First-principles data

* the gas-phase reaction GeH2(NMe3) → GeH2 + NMe3: ωB97M(2)//PBE0-D3(BJ) (remark: not checked against measurements) reaction enthalpy for bond cleavage at 298 K 122.6 kJ/mol